{"compound": "BiScO2S", "space_group": "P4mm", "method": "DD-RSH-CAM", "calculated minimum direct band gap [eV]": 3.756}
{"compound": "AgAl₃As₂Se₂", "space_group": "P4̄m2, #115", "method": "v2-sregTM", "me* [m₀]": 0.16}